DFT results

Calculations on O interstitial in amorphous InGaZnO4 (at a site where it rests at charge 0 as a peroxide ion, with O bonded to Ga at 1.94 Å, Ga at 2.32 Å, and O bonded to Ga at 1.89 Å, Zn at 2.27 Å, Zn at 2.36 Å, Fermi level at the conduction band minimum, against ½O2) with hybrid DFT (HSE06) (remark: a learned potential made the glass; not checked against measurements, and a related check on crystals missed; one site in one model) yield an E_f (q = 0) of 1.14 eV and an E_f (q = -2) of -1.10 eV.